PBEsol gives intermetallic Ti3Mo2Cu [P4/mmm] a lowest ω_opt(Γ) (< 0 if imaginary) of 73.10 cm-1. PET-OMat-S (machine-learned potential) gives intermetallic AlMo3 [Fm-3m] a lowest ω_opt(Γ) (< 0 if imaginary) of 161.8 cm-1. SevenNet-l3i5 (machine-learned potential) gives Co6InGa3Al2 [Cm] a lowest ω_opt(Γ) (< 0 if imaginary) of 92.58 cm-1. MACE-MPA-0 (machine-learned potential) predicts that Ag3Cd2AsO6 [C2/m] has a lowest ω_opt(Γ) (< 0 if imaginary) of 36.36 cm-1. PET-OMat-S (machine-learned potential) predicts that Cu3GaTe4 [I-42m] has a lowest ω_opt(Γ) (< 0 if imaginary) of 53.17 cm-1. PET-OMat-S (machine-learned potential) predicts that intermetallic CoRhAl5 [R3m] has a lowest ω_opt(Γ) (< 0 if imaginary) of 52.08 cm-1. PET-OMat-S (machine-learned potential) predicts that Hf4NbCrN6 [Amm2] has a lowest ω_opt(Γ) (< 0 if imaginary) of 117.8 cm-1. PET-OMat-S (machine-learned potential) gives ordered Rb0.5Na0.5PbSb [P3m1] a lowest ω_opt(Γ) (< 0 if imaginary) of 26.81 cm-1.